DFT results

a-SiC:H with 42 at.% H (modeled as Si40C44H60), reaction Si-H + HF → Si-F + H2 of one molecule with one Si-H bond, at one 1.48 Å bond picked as typical, with the attacked Si bonded to 1 H and 3 C, and the leaving H to 1 Si by rev-vdW-DF2 on r²SCAN+rVV10 geometries (remark: the same calculation in r2SCAN+rVV10 missed its lab check on reaction energies; the glass is a bond-switching model) → reaction energy (relative to the gas-phase molecule and pristine glass, by-product in the gas phase, negative if exothermic) -1.17 eV
the reaction H2O* + I* → HI* + OH* on Mo(110) by harmonic transition-state theory on rev-vdW-DF2 (remark: this method missed its lab check on barriers) → log10 k_fwd (s⁻¹ per site, unit coverages) at 200 °C 0.0, log10 k_fwd (s⁻¹ per site, unit coverages) at 300 °C 2.1, log10 k_fwd (s⁻¹ per site, unit coverages) at 400 °C 3.5, log10(k_rev/s⁻¹) at 300 °C, per site at unit coverages 10.7
the gas-phase ion-pair formation e⁻ + GeMe3(NSi2H6) → GeMe3⁺ + NSi2H6⁻ + e⁻ by r²SCAN-D4//ωB97X-D3(BJ) (remark: not checked against measurements) → 0 K thermochemical threshold energy 7.39 eV
SrPdSn3 (I4mm), r2SCAN structure by DFT-r2SCAN → ρλ along the a axis at constant λ 17.2 ×10⁻¹⁶ Ω m², product of bulk resistivity and electron mean free path for current along c, with constant mean free path 24.6 ×10⁻¹⁶ Ω m², constant-mean-free-path ρλ (harmonic mean over the three principal axes) 19.1 ×10⁻¹⁶ Ω m²
OH-terminated amorphous TiO2 (4.1 OH nm⁻²), reaction [C5H6N]* + Ru(tmm)(CO)3 → [C5H6N]Ru(tmm)(CO)2* + CO (Ru(tmm)(CO)3 = tricarbonyl(trimethylenemethane)ruthenium) at a full inhibitor layer of pyridine (bound by pyridine + H* → C5H6N*; 1.4 per nm²), 1.46 nm² cell by ωB97M-V//r²SCAN+rVV10 (remark: not checked against measurements; a product has no bond to the surface, and might desorb; one patch of a glass that a learned potential made; other bonds change too; the reference layer relaxed to a lower form) → ΔE_rxn (separated reactants → adsorbed products) 0.57 eV, ΔE, separated reactants → separated products 0.82 eV
bare Cu(111), reaction HfCl4 → HfCl3* + Cl* at a full inhibitor layer of trichloro(propyl)silane (bound by Si(nPr)Cl3 → SiC3H7Cl2* + Cl*; 2.0 per nm²), less one molecule per cell,, 1.48 nm² cell, gas at 10 Pa by transition-state theory on r²SCAN+rVV10 (remark: not checked against measurements; the product can fall back, so it assumes a further step that takes 1 s; with estimated vibrations) → log10 of the net rate per site in s⁻¹ at 150 °C, ignoring competing reactions -0.5, log10 of the net rate per site in s⁻¹ at 250 °C, ignoring competing reactions -0.3, log10 of the net rate per site in s⁻¹ at 350 °C, ignoring competing reactions -1.1
Ag in place of one Si atom 1.4 Å below the Si-terminated NiSi2(111) surface by RPBE on rescaled rev-vdW-DF2 geometries (remark: the same calculation in rev-vdW-DF2 missed its lab check on pure metals) → substitutional energy of Ag at the Si site (μ_Ag and μ_Si from the pure solids) 1.16 eV, segregation energy relative to the equivalent site 4.6 Å below the surface (negative if this site is favored) 0.51 eV
gas-phase dissociative electron attachment e⁻ + SnH3(SMe) → SnH3 + SMe⁻ by PBE0-D3(BJ)//ωB97X-D3(BJ) (remark: not checked against measurements) → 0 K thermochemical threshold energy 1.15 eV
monoclinic HfO2 (P21/c, #14), vacancy–Si complex (V_O–Si_Hf), charge +1, spin 1/2, on the O site with 3 Hf at a mean 2.08 Å, about C1 symmetry, nucleus: Hf with 6 O at 2.02 to 2.29 Å, 3.8 Å from the atom with the most spin by PBEsol on HSE06 geometries (remark: this charge is never the stable one) → N↑ − N↓ in the atom's Voronoi cell 0.281 electrons
isolated neutral K–Rh diatomic system, lowest electronic state found, relative to the separate atoms by scalar-relativistic CCSD(T) (remark: not checked against measurements) → interatomic potential at 0.8 Å 306.1 eV, interatomic potential at 0.9 Å 182.2 eV, interatomic potential at 1 Å 111.8 eV, interatomic potential at 1.1 Å 70.22 eV, interatomic potential at 1.2 Å 44.49 eV, interatomic potential at 1.3 Å 27.93 eV
gaseous ClO2F, name: fluorodioxochlorine by PBE0-D3(BJ)//ωB97X-D3(BJ) (remark: not checked against measurements) → ionization energy without geometry relaxation 12.84 eV, adiabatic ionization potential (cation consists of loosely bound fragments) 12.59 eV, vertical first electron affinity 0.28 eV, electron affinity (adiabatic, anion much stretched) 2.34 eV, vertical detachment energy of the anion (strongly elongated geometry) 3.81 eV
monoclinic As2Te3, Ge on the As site, on the 4i site with 6 Te neighbours at a mean 2.87 Å by r²SCAN+rVV10 with HSE06 band edges (remark: spin-orbit coupling matters here, and is left out; this method missed its lab check) → (+/-) CTL above the VBM 0.12 eV, (+/-) CTL below the CBM 0.64 eV
InSb (indium antimonide), Mo on the In site by DD-RSH-CAM → nearest-neighbour Mo–Sb distance, charge state 0 2.71 Å, Mo off-site displacement, q = 0 0.05 Å
monoclinic (P21/c) ZrO2 with La on 12.5% of the cation sites and compensating vacancies on 3.12% of the O sites, stress-free, one quasi-random Zr28La4O62 cell by DFT-r2SCAN (remark: not checked against measurements) → ⟨ε_∞⟩ 4.75
InGaZnO4 (indium gallium zinc oxide) (P2/m, #10), F in an interstitial position, with its cations ordered, net spin 2 μB at charge +1 and 1 μB at charge 0, in a metastable form at charge 0 by HISS (remark: the same atoms are lower as another defect; such values missed their lab check) → effective phonon frequency ħΩ for charge state +1 in the +1/0 configuration coordinate diagram 24 meV, Franck–Condon energy E_FC in final charge state 0, from the ground-state geometry of initial charge state +1 1.52 eV, HR factor, q = 0, starting at the q = +1 geometry 57, effective phonon frequency ħΩ for charge state 0 in the +1/0 configuration coordinate diagram 24 meV, emission FWHM at 0 K for electron capture in charge state +1 0.47 eV
glassy Si4O5N2, one CO molecule, at one cell's lowest site, centred 2.68 Å from the nearest atom of the undisturbed glass, closest contact C to O 2.64 Å by PBE0-D3(BJ) on r²SCAN+rVV10 geometries (remark: not checked against measurements; a learned potential made the glass; for the intact gas, which may also react with the glass) → incorporation energy E_inc (free-gas reference, negative means bound) -0.16 eV